Ni4Mn3Co (space group P4/mmm, no. 123)
functional: TASK
remark: not the ground state
magnetic moment per atom: 1.92 μ_B/atom

SnAlPd (space group F-43m, no. 216)
functional: HSE03
remark: without LO-TO splitting
top zone-centre optical mode: 206 cm⁻¹

CsRb2MnO4 (space group I-4)
functional: HLE17
remark: doubtful
electron effective mass: 5.88 mₑ

wurtzite magnesium telluride, 2 GPa
functional: PET-MAD-S 1.6+D3(BJ) (machine-learned potential)
directionally averaged lattice thermal conductivity κL at room temperature: 8.732 W/mK
κL (⊥ c, 300 K): 8.119 W/mK
κL along the c axis at room temperature: 9.957 W/mK
average κL at room temperature (isotopically pure): 9.038 W/mK